- F-43m NbFeSb(110) on Fm-3m HfO2(110): r²SCAN+rVV10 with HSE06 band edges valence offset (film less substrate) 3.25 eV, conduction offset (film less substrate) -0.928 eV
- NaCl-type KI(100)/trigonal CaZn₂As₂(0001) heterojunction: r²SCAN+rVV10 with HSE06 band edges valence offset (film less substrate) -2.35 eV, conduction offset (film less substrate) 1.15 eV